Computed values

Within HSE06, MgSc₂Al₉ (P4/mmm) is found to have a N(E) within ~0.4 eV of EF of 0.314 states/eV per atom.
A neutral selenium vacancy (Vac_Se) (next to 1 Hf and 2 V) in HfVS₂Se₂ (Cm) (36-atom simulation cell) was studied in rVV10, where its N(E) within ~0.4 eV of EF equals 0.422 states/eV per atom, its spin polarization ratio near the Fermi energy equals 76.16 %, its net μ_spin per cell equals 8 Bohr magnetons and its largest on-site spin moment equals 1.536 Bohr magnetons.
MnCr₃Ga₂ (Amm2) was studied in TPSS, where its N(E) within ~0.4 eV of EF equals 0.756 states/eV per atom.
Within PBEsol, a neutral hydrogen interstitial defect (Hᵢ) in SrCr₂As₂ (I4/mmm) (25-atom simulation cell) (remark: not the ground state) is found to have a N(E) within ~0.4 eV of EF of 0.821 states/eV per atom, a spin polarization ratio near the Fermi energy of 10.79 %, a net μ_spin per cell of 19.09 Bohr magnetons and a largest on-site spin moment of 1.932 Bohr magnetons.
Within rev-vdW-DF2, a neutral silicon-on-germanium antisite defect (SiGe) in LaIrGe₂Si (I4mm) (25-atom simulation cell) is found to have a N(E) within ~0.4 eV of EF of 0.314 states/eV per atom.
Within r2SCAN, tantalum-site niobium (NbTa) in Ta₄FeP (P4/mcc) (on 1 of 16 sublattice sites) is found to have a N(E) within ~0.4 eV of EF of 0.755 states/eV per atom.
Titanium-site molybdenum (MoTi) in ScHfTi₂Sb₂ (I4mm) (on 1 of 10 sublattice sites) was studied in HISS, where its N(E) within ~0.4 eV of EF equals 0.477 states/eV per atom.
Within r2SCAN, a neutral Y interstitial in Y8Ge3TeSe4 (R-3m) (32-atom cell) is found to have a N(E) within ~0.4 eV of EF of 0.309 states/eV per atom.
Within PBEsol, TaNb3Fe12 (Im-3m) is found to have a N(E) within ~0.4 eV of EF of 1.217 states/eV per atom, a spin polarization ratio near the Fermi energy of -32.48 %, a largest on-site spin moment of 1.020 Bohr magnetons, a magnetocrystalline anisotropy energy (positive for an easy axis) of 0.000 meV/atom, a MAE per unit volume (positive for easy-axis anisotropy) of 0.000 MJ/m³ and an orbital magnetic moment μL of the most magnetic species of 0.043 Bohr magnetons.
Within r2SCAN, ordered PuSe₀.₅S₀.₅ (P4/mmm) is found to have a N(E) within ~0.4 eV of EF of 1.182 states/eV per atom, a spin polarization ratio near the Fermi energy of 78.49 %, a largest on-site spin moment of 5.156 Bohr magnetons and a mixing energy relative to PuSe and PuS in the Fm-3m structure of -3.546 meV/atom.
Within LDA, a neutral palladium-on-copper antisite defect (PdCu) (site 3 of 3) in PdCu₆ (R-3m) (28-atom simulation cell) is found to have a N(E) within ~0.4 eV of EF of 0.313 states/eV per atom.
Within TM, a neutral native scandium interstitial (Scᵢ) in ScAlGe (P4/nmm) (24-atom simulation cell) is found to have a N(E) within ~0.4 eV of EF of 0.538 states/eV per atom.